Computed values

We ran PBE on IrCo3 intermetallic (Cmc21) and found that its lattice parameter a is 8.292 angstrom, its b lattice parameter is 5.134 angstrom, its c-axis length is 4.494 angstrom, its mass density is 12.81 g/cm^3, its mean nearest-neighbor separation is 2.524 angstrom and its d_min(Co–first shell) is 2.522 angstrom. When ZrPtS4 (C2/m) is calculated with optB88-vdW, the lowest optical phonon frequency at Γ (imaginary shown as negative) is -120.0 1/cm. When indium gallium aluminum phosphide (InGa4AlP6) (P3m1) (on the lattice of InGa4AlAs6) is calculated with PBEsol, the mh* (harmonic average over directions) is 0.206 m_e. We ran PBEsol on In4Te2SeS (I-4m2) (+4.5% biaxial strain in the (001) plane) and found that its lattice parameter a is 6.240 angstrom, its c-axis length is 11.49 angstrom, its mass density is 6.127 g/cm^3, its mean nearest-neighbor separation is 2.798 angstrom, its d_min(Te–first shell) is 2.979 angstrom and its maximum first-shell bond length around tellurium is 3.126 angstrom.